| Formula | Space group | Case | Theory | Remark | Result |
|---|---|---|---|---|---|
| 1T-SnSSe | - | isolated sheet, 1-layer slab | PBE+D3(BJ) | doubtful | VBM depth below vacuum 6.0 eV |
| BAs | P-6m2, #187 | - | MACE-MPA-0 (machine-learned potential) | doubtful: it includes the strain energy of another functional's geometry | E_f 0.4 eV per atom |
| B2 ScRu | - | (110) surface plane, film 11.3 angstroms in thickness | MACE-MPA-0 (machine-learned potential) | - | surface energy σ 1.8 J m⁻² |
| SnPtSe4 | P-3m1, #164 | substitutional Cl impurity at the Se site (next to 3 Pt), 1 in every 16 substituted | PBE+D3(BJ) | - | unit-cell parameter a 3.812 Å; unit-cell edge length c 10.71 Å; average distance from the impurity site to the 3 nearest atoms 2.573 Å; ΔV/V (per-atom volumes) -0.251 % |